Calculated properties

## ScWF6 (space group Fm-3m)
r²SCAN results
theoretical density: 4.24 g/cm3
energy above the convex hull of competing phases: 167 meV atom⁻¹
atomization energy per atom: 5.38 eV/atom

## NaMoOCl5 (space group P1)
r²SCAN+rVV10 results
magnetic moment: 0.00 μ_B/atom

## Rb2NbBr6Cl (space group Fd-3m)
HSE results
computed energy band gap: 2.46 eV

## Hf2Ta3C3N2 (space group I4/mmm)
r²SCAN results
compression modulus: 306 GPa